Computed values

r2SCAN predicts that Sc2PdPt2Zn in #72 has an electric field gradient (EFG) Vzz at scandium nuclei of -0.57 ×10²¹ V/m², a Sc quadrupolar asymmetry parameter ηQ of 0.92, an absolute value of the nuclear quadrupole coupling constant of scandium of 3.03 MHz, a Sc NQR frequency ν_NQR (highest line) of 0.590 MHz, an electric field gradient (EFG) Vzz at palladium nuclei of -3.37 ×10²¹ V/m² and a Pd quadrupolar asymmetry parameter ηQ of 0.20.
r2SCAN predicts that CaRh3ZnGa in P-6m2 has an electric field gradient (EFG) Vzz at zinc nuclei of -7.56 ×10²¹ V/m², a Zn quadrupolar asymmetry parameter ηQ of 0.00, an absolute value of the nuclear quadrupole coupling constant of zinc of 22.3 MHz, a Zn NQR frequency ν_NQR (highest line) of 6.69 MHz, an electric field gradient (EFG) Vzz at gallium nuclei of -9.85 ×10²¹ V/m² and a Ga quadrupolar asymmetry parameter ηQ of 0.00.
r2SCAN gives Pd5Cu2Au in Immm an electric field gradient (EFG) Vzz at copper nuclei of -1.69 ×10²¹ V/m², a Cu quadrupolar asymmetry parameter ηQ of 0.66, an absolute value of the nuclear quadrupole coupling constant of copper of 9.01 MHz and a Cu NQR frequency ν_NQR (highest line) of 4.82 MHz.
r2SCAN gives MgCo3B2 in #181 an electric field gradient (EFG) Vzz at magnesium nuclei of -1.64 ×10²¹ V/m², a Mg quadrupolar asymmetry parameter ηQ of 0.27, an absolute value of the nuclear quadrupole coupling constant of magnesium of 7.87 MHz, a Mg NQR frequency ν_NQR (highest line) of 2.33 MHz, an electric field gradient (EFG) Vzz at boron nuclei of -0.81 ×10²¹ V/m² and a B quadrupolar asymmetry parameter ηQ of 0.63.
r2SCAN predicts that Au8Zn3In2 in Cmmm has an electric field gradient (EFG) Vzz at indium nuclei of -9.30 ×10²¹ V/m², an In quadrupolar asymmetry parameter ηQ of 0.56, an absolute value of the nuclear quadrupole coupling constant of indium of 174 MHz and an In NQR frequency ν_NQR (highest line) of 28.2 MHz.
r2SCAN predicts that NiAuSn in #62 has an electric field gradient (EFG) Vzz at nickel nuclei of 1.34 ×10²¹ V/m², a Ni quadrupolar asymmetry parameter ηQ of 0.16, an absolute value of the nuclear quadrupole coupling constant of nickel of 5.24 MHz, a Ni NQR frequency ν_NQR (highest line) of 2.63 MHz, an electric field gradient (EFG) Vzz at tin nuclei of -18.9 ×10²¹ V/m² and a Sn quadrupolar asymmetry parameter ηQ of 0.91.
r2SCAN predicts that IrPdZn5 in P4/mmm has an electric field gradient (EFG) Vzz at palladium nuclei of 2.80 ×10²¹ V/m², a Pd quadrupolar asymmetry parameter ηQ of 0.00, an absolute value of the nuclear quadrupole coupling constant of palladium of 44.7 MHz and a Pd NQR frequency ν_NQR (highest line) of 13.4 MHz.
r2SCAN predicts that Y3Cu in #123 has an electric field gradient (EFG) Vzz at copper nuclei of -0.30 ×10²¹ V/m², a Cu quadrupolar asymmetry parameter ηQ of 0.76, an absolute value of the nuclear quadrupole coupling constant of copper of 1.61 MHz and a Cu NQR frequency ν_NQR (highest line) of 0.881 MHz.